Calculated properties

compound  symmetry  system  functional  acceptor transition level of the dopant relative to the valence-band maximum [eV]  ionization energy of the deepest defect level, measured from the nearer band edge [eV]
wurtzite CuI  P63mc  Te on I's site  r2SCAN+rVV10, against HSE06's band edges  0.29  0.29